[r2SCAN meta-GGA] Sn2GeTe2Se4, sheet (remark: doubtful: it includes the strain energy of another functional's geometry): mixing enthalpy ΔH_mix with respect to Sn2GeSe6 and Sn2GeTe6 in the same 2D structure = 16.19 meV atom⁻¹
[PBE+D3(BJ)] Sn2GeTe5Se, sheet (remark: doubtful: it includes the strain energy of another functional's geometry): mixing enthalpy ΔH_mix with respect to Sn2GeSe6 and Sn2GeTe6 in the same 2D structure = 16.83 meV atom⁻¹